First-principles data

* B-type lutetium oxide: r²SCAN net magnetization 0.00 μ_B/atom
* MnPd5S (P4/mmm, #123), temperature: 300: Boltzmann equation in PET-OMat, on a structure that the potential relaxed and DFT didn't (remark: without scattering by electrons or spins; metallic, and in good metals electrons carry most of the heat; the lattice part leaves out scattering by electrons, so may be too high) mean LTC at room temperature (phonon Boltzmann equation, machine-learned force field) 2.42 W/m-K, highest principal lattice thermal conductivity at room temperature from the Peierls–Boltzmann equation with a machine-learned force field 3.00 W/m-K, lowest principal lattice thermal conductivity (LTC) at room temperature from a phonon BTE calculation with a machine learning potential (MLP) 1.27 W/m-K, max/min LTC anisotropy at room temperature (MLIP-BTE) 2.37, directionally averaged lattice thermal conductivity κL of the isotopically pure crystal at room temperature from the phonon BTE with an ML potential 2.44 W/m-K, a-axis lattice thermal conductivity at room temperature (BTE, machine-learned potential) 3.00 W/m-K
* Ba3ThSe7 (Imm2, #44): r2SCAN+rVV10 maximum directional lattice thermal conductivity at room temperature from the Boltzmann transport equation with r2SCAN 1.76 W/m-K
* CrB-type PrGa: r²SCAN (remark: 4f moments left out; the magnetic order is undecided) net magnetization 0.12 μ_B/atom
* chalcopyrite copper gallium telluride, temperature: 600, bands: hse06, doping: 19: Boltzmann transport with scattering in proportion to the density of states (r2SCAN's bands fitted to HSE06's, with spin-orbit coupling) S (ne = 10¹⁹ cm⁻³, T = 600 K, τ⁻¹ ∝ DOS) -132 μV/K, Seebeck coefficient α at nh = 10¹⁹ cm⁻³ and T = 600 K with relaxation time τ ∝ 1/DOS 261 μV/K
* HoPt4B (P6/mmm, #191), (10-11) surface plane: r²SCAN work function 4.54 eV
* delafossite LuAgO2: r2SCAN+rVV10 volume 15.4 Å³ per atom
* Mn2Co3Si (P-3m1, #164): Meep, on r2SCAN extinction ratio of the wire grid at 365 nm 38.5 dB, wire-grid polarizer transmittance at 365 nm 66 %
* Al10Si2O19 (Pm, #6): r2SCAN+rVV10 volume 11.1 Å³ per atom
* MgVO3 (Cmcm, #63): r2SCAN+U, with HSE06's ε∞ low-frequency dielectric constant 5.9
* CaPb3Se4 (Cmmm), (110) surface: r²SCAN surface energy γ 0.36 J m-2
* Sr4Nb2O9 (P21/c, #14): HSEsol volume 14.0 Å³ per atom
* ZrNiIn (P-62m, #189): r2SCAN, from the Fermi surface mean plasma frequency 2.56 eV
* Bi2Si3O9 (P63/m, #176): DD-RSH-CAM with spin-orbit coupling calculated band gap 6.38 eV
* PtInGe (P4/nmm, #129): r2SCAN+rVV10 volume 19.7 Å³ per atom
* Ag2CdSiTe4 (I-4): HSE06+D3 calculated band gap 1.64 eV